Computed values

1. In3Au2Co2Sb3 (P3m1): WC theoretical E_g 0.0 eV
2. In2Al2NAs3 (Pmm2): r²SCAN average volume per atom 22 Å3/atom
3. Ga2Al4N5As (P3m1): optPBE-vdW average volume per atom 13 Å3/atom
4. Cd2SiGeP3Bi (P1): LDA m_e* 0.06 m_0
5. Pb4BiSbBr2 (P-1): r²SCAN formation energy -0.4 eV/atom
6. Hg4LaZn (Pmma): GGA-PBEsol theoretical density 12.21 g/cc, mean nearest-neighbour distance 2.835 angstrom, a 7.835 angstrom, b-axis length 4.449 angstrom, c lattice constant 7.856 angstrom, mean radius of the first coordination shell around the mercury site 3.181 angstrom
7. SrCuCrS3 (P2_1/m), all spins aligned parallel: vdW-DF2 highest spin moment of any atom 2.883 Bohr magnetons
8. InAl3Sb2As2 (R3m), (0001)-plane biaxial strain: -0.75%: HSE theoretical smallest valence-to-conduction band gap at the same k-point 0.365 eV, energy difference ΔE with respect to the unstrained lattice 1.281 meV atom⁻¹, average in-plane stress (tensile positive) -0.992 GPa
9. HfV8Mo2W (P3m1), at 2.5 GPa: r²SCAN average volume per atom 14 Å3/atom
10. CaMgCoGa2 (P4/mmm): PET-OMat-S (machine-learned potential) elastic stiffness constant C44 6.23 GPa, ν_H 0.324
11. C8H12S4 (P-1): r2SCAN+D3(BJ) average volume per atom 11 Å3/atom
12. YB6 (yttrium hexaboride) (Pm-3m): HSE N(E) within ~0.2 eV of E_F 0.105 states/eV per atom
13. Hg4MnSe4Te (I-4): GGA-PBEsol (remark: without LO-TO splitting) highest optical phonon frequency at Γ 215 cm⁻¹
14. NaCaIrH6 (P4/nmm), (001)-plane biaxial strain: -0.8%: HSE theoretical smallest valence-to-conduction band gap at the same k-point 4.811 eV, energy difference ΔE with respect to the unstrained lattice 0.808 meV atom⁻¹, average in-plane stress (tensile positive) -0.794 GPa
15. PbH4 (I-43m): HSE06+D3 theoretical E_g 5.8 eV
16. Bi2S2Te (I4/mmm): r²SCAN average volume per atom 28 Å3/atom
17. Sr4PbSnS6 (C2/m): r²SCAN (remark: doubtful: two programs disagree under PBEsol) reflectivity R(λ = 589 nm) 31.70 %, RI at 589 nm 3.568, extinction coefficient k at 589 nm 0.172
18. Sc3Y2Al2N7 (R3m): PET-OMAD-S (machine-learned potential) elastic stiffness constant C44 119.5 GPa, ν_H 0.238, v_L (polycrystal) 8.550 km/s, aggregate shear-wave velocity V_S 5.014 km/s, Debye temperature from elastic constants 739.5 K
19. VCo5Ga6 (Immm), (010)-plane biaxial strain: +2%: GGA-PBEsol distance from vanadium to the furthest atom in its first coordination sphere 2.875 angstrom, strain perpendicular to the (010) plane -2.603 %
20. ZrNiAuSi2 (I-4m2): r²SCAN average volume per atom 15 Å3/atom
21. C14H10Ga2Cl4O4 (P-1): HSE06+D3(BJ) theoretical smallest valence-to-conduction band gap at the same k-point 4.153 eV
22. Mn3Co4 (I4mm): PET-OMat-S (machine-learned potential) modulus of rigidity (Hill average) 78.60 GPa, polycrystalline Young's modulus (Hill) 194.6 GPa, energy relative to the I4/mmm phase 62.91 meV atom⁻¹, ν_H 0.238, v_L (polycrystal) 5.242 km/s, aggregate shear-wave velocity V_S 3.073 km/s
23. AlB2-type VB2 (P6/mmm), -0.8% biaxial strain in the (0001) plane: r²SCAN lowest zone-center optical phonon frequency (negative if imaginary) 485.8 cm⁻¹
24. Hf3VS8 (R-3m): AM05 net magnetic moment μ 0.1 Bohr magnetons per atom